Calculated properties

DD-r²SCAN predicts that a substitutional Mn impurity at the Ga site (Mn_Ga) in InGaZnO4 in P2/m (no cation disorder, net spin moment per supercell 3 μB in charge state +1 and 4 μB in charge state 0) (remark: such barriers missed their lab check, and real ones can be far lower) has a classical activation energy for electron capture at charge +1, from the CC diagram of 0.27 eV, an activation barrier for capture of an electron at charge +1, Marcus model of 0.39 eV and an activation barrier for capture of a hole at charge 0, Marcus model of 0.00 eV.
r²SCAN predicts that a Ru interstitial (Ru_i) in m-HfO2 (total magnetic moment 2 μB for q = +4 and 1 μB for q = +3) (remark: an unsure charge correction; the host also self-traps holes; such barriers missed their lab check, and real ones can be far lower) has a classical barrier to hole trapping by the defect in charge state +3, from configuration-coordinate curves of 0.06 eV and an activation barrier for capture of a hole at charge +3, Marcus model of 0.06 eV.
HISS gives the Li–vacancy complex (Li_i–V_Si) in Si (total magnetic moment 3 μB for q = 0 and 2 μB for q = -1) (remark: the spin is unsure; from an extrapolated curve; such barriers missed their lab check, and real ones can be far lower) a classical activation energy for electron capture at charge 0, from the CC diagram of 0.08 eV and a classical barrier to hole trapping by the defect in charge state -1, from configuration-coordinate curves of 1.25 eV.
r²SCAN predicts that a Fe interstitial (Fe_i) in β-Si3N4 (total magnetic moment 2 μB for q = 0 and 3 μB for q = -1, metastable configuration at q = -1) (remark: the carrier changes its orbital on the way; from an extrapolated curve; such barriers missed their lab check, and real ones can be far lower) has a classical activation energy for electron capture at charge 0, from the CC diagram of 0.20 eV, an activation barrier for capture of an electron at charge 0, Marcus model of 0.24 eV and an activation barrier for capture of a hole at charge -1, Marcus model of 1.58 eV.
r²SCAN predicts that a substitutional Re impurity at the Si site (Re_Si) in zinc blende SiGe (ordered-alloy cell, N↑ − N↓ equivalent to 1 μB with defect charge 0 and 0 μB with defect charge -1) (remark: from an extrapolated curve; such barriers missed their lab check, and real ones can be far lower) has a classical barrier to hole trapping by the defect in charge state -1, from configuration-coordinate curves of 0.26 eV.
HISS predicts that a substitutional Zr impurity at the La site (Zr_La) in A-La2O3 (total magnetic moment 0 μB for q = +1 and 1 μB for q = 0, metastable configuration at q = +1) (remark: from an extrapolated curve; such barriers missed their lab check, and real ones can be far lower) has a classical activation energy for electron capture at charge +1, from the CC diagram of 0.08 eV and an activation barrier for capture of an electron at charge +1, Marcus model of 0.09 eV.
r²SCAN predicts that Mn on Ga's site next to a vacancy of Ga in wurtzite GaN in P63mc (net spin 1 μB at charge +2 and 2 μB at charge +1) (remark: the spin is unsure; may be a broken-symmetry spin state; such barriers missed their lab check, and real ones can be far lower) has a classical barrier to hole trapping by the defect in charge state +1, from configuration-coordinate curves of 0.12 eV and an activation barrier for capture of a hole at charge +1, Marcus model of 0.11 eV.
HSE predicts that a substitutional Fe impurity at the In site (Fe_In) in bixbyite In2O3 (In site with 6 O ligands, mean bond length 2.18 Å, net spin moment 3 μB when the charge is +2 and 4 μB when it is +1, metastable geometry at charge +1) (remark: a lower electronic state was found; the carrier changes its orbital on the way; the host also self-traps holes; such barriers missed their lab check, and real ones can be far lower) has a classical barrier to hole trapping by the defect in charge state +1, from configuration-coordinate curves of 0.06 eV and an activation barrier for capture of a hole at charge +1, Marcus model of 0.08 eV.